Simulation summary

The (11-20) surface plane of Bi3Ba7KTe3 in R3, No. 146 was studied in r²SCAN+rVV10, where its surface formation energy equals 0.6 J/m2.

Within r2SCAN, the (001) surface plane of Hg2Pd9Ca in I4/mmm, No. 139 is found to have a surface formation energy of 1.4 J/m2.